DFT results

Calculations on the silicon monovacancy (V_Si) in 4H-SiC (space group P63mc) (4H, hex. Si site, net charge +2, excl. free-carrier scattering, orientation avg.) with r²SCAN + T-matrix and Boltzmann transport (remark: this method missed its lab check on dopants that give free carriers; the defect's scattering is probably a little low; the change in the bonds probably reaches beyond the atoms calculated; a lower structure may have been missed; this charge state may not be the stable one; sensitive to a small gap between the defect's levels) yield a defect concentration nd that lowers κL by 10% at room temperature of 2.7e+18 cm⁻³ and a defect concentration nd that lowers κL by 50% at room temperature of 3.5e+19 cm⁻³.